Calculated properties

Task: estimate the r²SCAN result for PdCu6Au [P-6m2].
Answer: calculated fundamental gap including spin–orbit effects 0.00 eV

Task: estimate the r²SCAN result for CrYb2H6 [Fm-3m].
Answer: calculated fundamental gap including spin–orbit effects 0.00 eV

Task: estimate the r²SCAN result for Nb4Ta11B20 [Immm].
Answer: calculated fundamental gap including spin–orbit effects 0.00 eV

Task: estimate the r²SCAN result for Sc5Mg2Ir2Pd [P4/mbm].
Answer: calculated fundamental gap including spin–orbit effects 0.00 eV

Q: What does r²SCAN give for HfZr2Sn2 [P4/mbm]?
A: The calculated fundamental gap including spin–orbit effects is 0.00 eV.

Q: What does r²SCAN give for Mg2VPt9 [P4/mmm]?
A: The calculated fundamental gap including spin–orbit effects is 0.00 eV.

Task: estimate the r²SCAN result for Sn2Au4Y3Si2 [Immm].
Answer: calculated fundamental gap including spin–orbit effects 0.00 eV

Q: What does HSE06 give for Bi2Ba2O5 [P4/mmm]?
A: The calculated fundamental gap including spin–orbit effects is 0.00 eV.

Task: estimate the r²SCAN result for Au2Pd3Ba3 [Cmcm].
Answer: calculated fundamental gap including spin–orbit effects 0.00 eV

Task: estimate the r²SCAN+rVV10 result for Bi2SnIn [Fm-3m].
Answer: calculated fundamental gap including spin–orbit effects 0.00 eV

Q: What does r²SCAN give for IrRh4La2Sb3 [P-4m2]?
A: The calculated fundamental gap including spin–orbit effects is 0.00 eV.

Task: estimate the r²SCAN result for Zn5Au4Ag [P4/mmm].
Answer: calculated fundamental gap including spin–orbit effects 0.00 eV